Simulation summary

InTa3B3 (Cmcm) by r2SCAN meta-GGA => mass density 12.31 g/cm³, formation energy ΔE_cp relative to the most competing phases 131 meV atom⁻¹, cohesive energy of the solid 7.03 eV/atom, density of states at the Fermi level 0.30 per eV per atom
SbSeBr (0001) surface (P321) by r2SCAN+D4 => IP 6.18 eV
Ti3Sc4N7 (R-3) by r2SCAN meta-GGA => volume per atom 10.4 Å^3/atom
SnB2O4 (R-3) by r2SCAN meta-GGA => magnetic moment 0.00 μB/atom
BaP2F12 (001) surface (P-4m2) by r2SCAN+rVV10 => IP 10.76 eV
ThC (P63/mmc) by r2SCAN meta-GGA => magnetic moment 0.00 μB/atom
Pd2LaBaB2N2 (P4/nmm) by r2SCAN meta-GGA => magnetic moment 0.00 μB/atom
Mo3Fe2CuO12 (P-1) by r2SCAN+U => modulus of rigidity (G) 22 GPa, tensile modulus 56 GPa
Hf7Ca2O16 (2-1-13) surface (R-3) by r2SCAN meta-GGA => specific surface energy 1.02 J m⁻²
InPd4NiAs (P4/mmm) by r2SCAN meta-GGA => bulk modulus 162 GPa
Be17Zr2 (R-3m) by r2SCAN+rVV10 => bulk modulus 131 GPa
rhombohedral Tm2C3N6 by HSE06 hybrid DFT (remark: 4f levels left out) => theoretical minimum direct band gap 5.50 eV, theoretical fundamental gap including spin–orbit effects 5.37 eV
Au2ZnO4 (I41/amd) by r2SCAN meta-GGA => magnetic moment 0.00 μB/atom
ThCaB4C2 (R-3m) by r2SCAN meta-GGA => formation enthalpy -0.45 eV/atom
SrBiTaO4F2 (Pc) by G0W0 with spin-orbit coupling => theoretical energy gap 5.46 eV
Pb3Sb3O11 (Pn-3) by r2SCAN meta-GGA => formation enthalpy -1.42 eV/atom